Computed values

We ran r2SCAN meta-GGA on Pb2HgSn3Se6 [#12] (-2% uniaxial strain along [010]) and found that its strain energy Es is 1.866 meV/atom and its uniaxial stress σ (positive in tension) is -0.958 GPa.